Compound	Space group	Functional	Remark	Maximum local magnetic moment [μB]	Saturation magnetisation μ_0M_s [T]	min(E_non-FM) − EFM [meV per magnetic atom]
CuZr3P8O28	P1	r²SCAN	the magnetic order is undecided	1.14	0.06	1